Calculated properties

gaseous SbH2(NEtMe), name: (ethylmethylamido)dihydridoantimony | ωB97M-V//ωB97X-D3(BJ) (remark: the ion is at best metastable) | change in the cation's energy on relaxing from the neutral's geometry: -0.60 eV
InEt3 adsorbed on bare Cu(111), coverage 0.67 per nm², reacted: split into InC4H10 (on Cu) and C2H5 (on Cu), 1 In-C bond opened | r²SCAN+rVV10 (remark: this method missed its lab check; other products may be lower) | reactive adsorption energy from the gas (negative if exothermic): -2.08 eV
trigonal Pd$_{2}$Al$_{3}$ [P$\bar{3}$m1, No. 164], Pd-on-Al antisite, Al 1a site | r²SCAN + dilute-defect thermodynamics (remark: not checked against measurements) | effective formation energy at low temperature (stoichiometric crystal): 2.84 eV
3C-carborundum [F$\bar{4}$3m, No. 216], Ca$_{i}$ diffusion, path: the lowest for long-range travel, charge +2 | GGA-PBEsol (remark: a rival form or path lies close; not checked against measurements) | migration volume (positive if pressure raises the barrier): 0.8 Å³ | slope of the migration barrier with tensile biaxial strain in the (001) plane (minimum over orientations): -15 meV/% | slope of the migration barrier with tensile biaxial strain in the (001) plane (maximum over orientations): -13 meV/% | slope of the migration barrier with tensile strain under uniaxial stress along [110] (minimum over orientations): -115 meV/% | slope of the migration barrier with tensile strain under uniaxial stress along [110] (maximum over orientations): 99 meV/%
H interstitial at the coincidence-lattice interface between RuAl(110) and Ti(0001), Γ = 1/1.26 atoms/nm², 10:18 interface supercell, twisted by 5.3°, Ti lattice strained -2.2% and -4.2% | r²SCAN (remark: this method missed its lab check; an idealized interface, with no sites tried inside the Ti; the conductor would break within itself first) | Rice-Wang change in the work of separation per solute atom (negative if embrittling) (solute on the Ti fracture surface): -0.71 eV | change in the work of separation per area (solute on the Ti fracture surface): -0.09 J/m²
alpha-quartz silicon(IV) oxide [P3$_{2}$21, No. 154], substitutional As impurity at the Si site, Δμ$_{i}$ = 0 for all elements, relative to the elemental phases | HSE (remark: not checked against measurements) | formation energy with Fermi level in mid gap: 6.74 eV | most stable charge with Fermi level in mid gap: 1 e | formation energy with Fermi level at valence band top (charge +1): 2.83 eV | formation energy with Fermi level at valence band top (charge -1): 11.56 eV
the reaction HCl* → Cl* + H* on Al-terminated γ-TiAl(110) | RPBE//rev-vdW-DF2 (remark: not checked against measurements) | reaction energy (each species adsorbed separately): -1.41 eV
Ga-substituted Al$_{0.67}$Sc$_{0.33}$N in the layered hexagonal phase, kept flat, with Ga at 16.7% cation-site occupancy, epitaxially strained to the (0001) plane of the wurtzite phase at 0% biaxial strain, single Al$_{24}$Sc$_{16}$Ga$_{8}$N$_{48}$ SQS | r²SCAN (remark: not checked against measurements) | lattice constant a: 3.273 Å | lattice constant c: 4.596 Å
orthorhombic nickel monosilicide [Pnma, No. 62], substitutional Ag impurity at the Ni site, chemical potentials bounded by the elemental phases or spontaneous vacancy formation, competing compounds not considered | r²SCAN (remark: not checked against measurements) | solution energy (Ni-rich, Ag from bulk Ag): 2.62 eV | solution energy (Si-rich, Ag from bulk Ag): 1.68 eV
amorphous Si$_{40}$C$_{44}$H$_{60}$ (SiC:H, [H] = 42 at.%), one Ne atom, one amorphous cell, at the diffusion path's bottleneck, nearest atom 1.71 Å from its center in the gas-free matrix, minimum penetrant–matrix distance Ne–H 1.93 Å | r²SCAN+rVV10 (remark: the glass is a bond-switching model) | length of the hop over the barrier: 3.2 Å | largest net move of an atom of the glass in the hop over the barrier: 0.2 Å | barrier of that single hop from its shallower side (at coarser settings): 0.24 eV | barrier of that single hop from its deeper side (at coarser settings): 0.38 eV
gadolinium-doped Hf$_{0.5}$Zr$_{0.5}$O$_{2}$, antipolar orthorhombic phase (Pbca), 6.25% of cation sites doped, 1.56% of oxygen sites vacant as compensation, in-plane lattice fixed to the polar phase's (111) plane at -2% biaxial strain, most stable orientation of this phase, one Hf$_{15}$Zr$_{15}$Gd$_{2}$O$_{63}$ special quasirandom structure | r²SCAN+rVV10 | volume per cation site: 32.97 Å³ | mean in-plane stress (positive if tensile): -8.1 GPa
Rh(211) with adsorbed CH$_{3}$C(C)OH | rev-vdW-DF2 | net Bader charge on the adsorbate: -0.25 e | work function change on adsorption (one adsorbate per 1.07 nm²): -0.33 eV | highest harmonic wavenumber of the adsorbate: 3101 cm-1
La-substituted wurtzite Al$_{0.67}$Sc$_{0.33}$N (8.33% cation-site substitution), (0001) film, +2% biaxial strain, one Al$_{28}$Sc$_{16}$La$_{4}$N$_{48}$ SQS | r²SCAN+rVV10 | effective coordination number of Al: 3.9 | mean bond length of Al: 1.933 Å | effective coordination number of Sc: 4.1 | mean bond length of Sc: 2.114 Å | effective coordination number of La: 4.2 | mean bond length of La: 2.361 Å
clean (110) facet of Mo, reaction MoO2Cl2 → MoO2Cl2* (between the inhibitors) at a full inhibitor layer of ethanethiol (bound by EtSH → C2H5S* + ½ H2; 5.9 per nm²), surface cell area 1.54 nm² | optB88-vdW//r²SCAN+rVV10 (remark: not checked against measurements; the adsorbed precursor is ionized, so this holds only at about one per cell; the inhibitors move aside, over an unknown barrier; the top may be a constrained point on the way into the layer) | activation barrier (from the adsorbed state): 1.00 eV
5-layer stack of MoS2 in AbA BcB CaC BcB CaC stacking, site letters run upward through the stack, cations lowercase and anions uppercase | rev-vdW-DF2 (remark: not checked against measurements) | lattice constant (fixed at the lone layer's): 3.163 Å | interlayer binding energy (per interface): 22.66 meV/Å² | electrostatic potential step (vacuum above minus below): -126.0 mV | out-of-plane 2D polarization (positive upward): -1.116 pC/m
unsupported 5-cation-layer ZrO$_{2}$ (101) slab cleaved from the tetragonal P42/nmc phase, indexing cell 3.6 Å × 3.6 Å × 5.2 Å, HCl uptake of 1 per 45 Å² per side | LDA on r²SCAN+rVV10 geometries (remark: not checked against measurements) | surface energy (mean of both faces, relative to the crystal and free HCl at 0 K): 0.66 J/m² | energy relative to the bulk monoclinic (P21/c) phase and free HCl at 0 K: 242.0 meV per cation | energy of the crystal that it was cut from relative to the bulk monoclinic (P21/c) phase: 54.7 meV per cation | energy change from the bare film (per HCl taken up, negative if favorable): -2.132 eV
prereaction complex for the ligand exchange MoOF$_{4}$(g) + Al(CH$_{3}$)$_{3}$(g) → MoO(CH$_{3}$)F$_{3}$(g) + Al(CH$_{3}$)$_{2}$F(g), S = 0 | r²SCAN-D4//ωB97X-D3(BJ) (remark: not checked against measurements) | enthalpy at 298 K relative to the separated reactants: -26.2 kJ/mol
gaseous Ti(NMe2)2(OH), name: bis(dimethylamido)(hydroxo)titanium | PBE0-D3(BJ)//ωB97X-D3(BJ) (remark: not checked against measurements; a ground state's spin is unsure) | adiabatic electron affinity: -0.09 eV | anion vertical detachment energy: 0.18 eV
monoclinic hafnium(IV) oxide [P2$_{1}$/c, No. 14], substitutional In impurity at the Hf site, charge +1, spin 1, about C1 symmetry, nucleus: O with 2 Hf at 2.07 to 2.10 Å and 1 In at 2.08 Å, 2.77 Å from the atom with the most spin | PBEsol on HSE06 geometries (remark: a lower, rearranged state exists) | isotropic ¹⁷O hyperfine coupling a: -3.87 MHz | axial ¹⁷O hyperfine coupling b (A∥ = a + 2b): -4.83 MHz | quadrupole coupling eQVzz/h of ¹⁷O: -1.88 MHz | net spin on the atom (in its Voronoi cell): 0.109 electrons
a-InGaZnO$_{4}$ (cooling rate 270 K/ps), O atom (neighbours Ga at 1.79 Å (which has 4 O), Ga at 1.82 Å (4 O), In at 2.55 Å (4 O); 2.3 Å from the defect) at an O vacancy (charge 0; the missing O was bonded to 2 In and 1 Ga; nearest metals In at 1.0 Å, In at 2.2 Å, Ga at 2.9 Å, Ga at 3.4 Å and Zn at 3.7 Å) | r²SCAN ΔSCF (remark: not checked against measurements; a learned potential made the glass; the structure isn't a minimum in HSE06) | core-level O 1s binding-energy shift (relative to its element's mean in the defect-free film): -0.09 eV
reaction of H$_{2}$O$_{2}$ with GeHF(GeH$_{3}$)$_{2}$ in water to give H$_{2}$O and GeHF(GeH$_{3}$)(OGeH$_{3}$), 1 mol dm⁻³ in pure water, undissociated forms, no explicit solvent | ωB97M-V/SMD//B3LYP-D4 (remark: checked against only a few measurements) | Gibbs energy of reaction at 25 °C: -367.5 kJ/mol | electronic energy of reaction: -383.1 kJ/mol
interstitial H near the interface of Si3N4 on the polar faces of GaN, 5.4 Å into the GaN from interface 2, the N face, (000-1), of GaN against Si3N4, bonded to 1 Ga + 1 N at charge +1, bonded to 3 Ga at charge -1, Fermi level at the VBM of GaN, against H2 molecules | HISS (remark: one site in one model; the H stays a proton, with its electrons on the stack's own atoms; not checked against measurements) | formation energy (charge 0): 2.91 eV
fcc Ir [Fm-3m], Pt migration by the vacancy mechanism, path: the lowest for long-range travel, on Ir's site, paired with a vacancy of Ir | GGA-PBEsol (remark: this method missed its lab check) | lowest principal value of the saddle's elastic dipole less the ground state's orientation average (positive if it expands the crystal): -1.5 eV | middle principal value of the saddle's elastic dipole less the ground state's orientation average (positive if it expands the crystal): 5.4 eV | highest principal value of the saddle's elastic dipole less the ground state's orientation average (positive if it expands the crystal): 20.5 eV
W(110) at a terrace loading of 0.9 Cl/nm², etch step *WCl3 + *Cl → WCl4(g) (the W is an adatom, and takes Cl from the terrace), 1.13 nm² supercell | rev-vdW-DF2//r²SCAN+rVV10 (remark: not checked against measurements; its electronic state is in doubt; the open-shell product is less sure) | reaction energy (to the separated products): 5.95 eV
amorphous mixed oxide of indium, gallium and zinc in the atomic proportions 2:1:1, In atom (bonded to 6 O; 3.40 Å from the defect) at interstitial H (charge -1; as a hydroxyl; nearest metals Zn at 2.4 Å, Zn at 2.5 Å, In at 2.6 Å, In at 2.8 Å and In at 3.0 Å) | HSE06 on r²SCAN geometries (remark: such values missed their lab check, which had only other elements; a learned potential made the glass; metals trap two of the electrons, and in HSE06 such forms are almost never as stable as charge +1) | quadrupole coupling C_Q of ¹¹⁵In: -162 MHz
non-crystalline Ta$_{2}$O$_{5}$ with 4.7 surface OH groups per square nanometer, reaction O-H* + Ru(EtCp)(NC4H4) → O-Ru(EtCp)* + pyrrole (Ru(EtCp)(NC4H4) = (ethylcyclopentadienyl)(pyrrolyl)ruthenium), A = 1.27 nm², P = 10 Pa | transition-state theory on ωB97M-V//r²SCAN+rVV10 (remark: r2SCAN+rVV10 missed its lab check on sticking probabilities; a lower path may exist; one patch of a glass that a learned potential made; the slab has a lower form) | Arrhenius activation energy of the reaction from the adsorbed state (250 °C): 1.45 eV | log10 of the rate constant of the reaction from the adsorbed state in s⁻¹ (250 °C): -1.0 | log10 of the reverse rate constant in s⁻¹ (250 °C): 9.8 | log10 of the reaction probability per collision (250 °C): -1.8
Al in place of Hf at the 180° domain wall on (100) in polar orthorhombic (Pca21) Hf0.5Zr0.5O2, with the tetragonal pattern reversed and the polar layers in register, cations ordered in planes that alternate along c, charge -1, defect at (0, 0, 0) of the non-polar parent's cell, one defect per 51 Å² of wall, wall moving with oxygen crossing the cation plane | r²SCAN on r²SCAN+rVV10 geometries (remark: not checked against measurements) | barrier for the same area of wall without the defect: 0.105 eV
amorphous In-Ga-Zn oxide (In:Ga:Zn = 2:2:1), In atom (bonded to 6 O; 2.86 Å from the defect) at interstitial H (charge -1; as a hydroxyl; nearest metals Ga at 2.3 Å, In at 2.6 Å, In at 2.7 Å, Ga at 2.7 Å and In at 2.9 Å) | r²SCAN (remark: such values missed their lab check, which had only other elements; a learned potential made the glass; the structure isn't a minimum in HSE06; metals trap two of the electrons, and in HSE06 such forms are almost never as stable as charge +1; the sign means little, as η is near 1) | quadrupole coupling C_Q of ¹¹⁵In: 121 MHz | field-gradient asymmetry η: 0.93
Ga-substitutional S in freestanding ML GaS | r²SCAN+rVV10 (remark: not checked against measurements) | formation energy when neutral (from α-S and solid Ga): 3.33 eV | formation energy when neutral (Ga-rich): 4.79 eV | formation energy when neutral (S-rich): 1.86 eV
NbSi$_{2}$-on-NbSi$_{2}$(10$\bar{1}$2) thermal ALD (Si-terminated starting surface, NbCl$_{5}$ pulse, then SiH$_{4}$ pulse, then H$_{2}$ pulse), doses: 10 Pa for 2 s then 100 Pa for 10 s then 100 Pa for 10 s, with 5 s purges | a mean-field microkinetic model on optB88-vdW//rev-vdW-DF2 (worse than guessing on published processes) (remark: this model missed its lab check; some by-products' volatility is assumed; saturation is unsure, as dense layers rebuild the surface; etching; that may be false, as this functional puts deposition too far uphill; the amount may depend on the film's assumed reach) | net Nb growth per cycle (200 °C): -1.4 atoms/nm² | net Si growth per cycle (200 °C): -2.9 atoms/nm² | net Nb growth per cycle (300 °C): -5.0 atoms/nm² | net Si growth per cycle (300 °C): -10 atoms/nm² | net Nb growth per cycle (400 °C): -5.0 atoms/nm² | net Si growth per cycle (400 °C): -10 atoms/nm²
reaction RuO(dmpd)* → RuO* + dmpd* on Ru(10-15), dmpd: 2,4-dimethylpentadienyl | optB88-vdW//rev-vdW-DF2 (remark: this method puts whole depositions too far uphill) | reaction energy (each species adsorbed separately): -0.74 eV
otherwise hydrogen-covered silicon (001)-(2×1) surface, reaction SiH2CH3* + H* → SiH2* + CH4(g) (elimination from an adsorbed fragment; the group's CH3 leaves with the other site's H) at the two atoms of one dimer (Si-SiH2CH3 and Si-H), 2.36 nm² supercell | HSE06-D3(BJ)//r²SCAN+rVV10 (remark: not checked against measurements) | reaction energy (to the separated products, at the best site found): 1.16 eV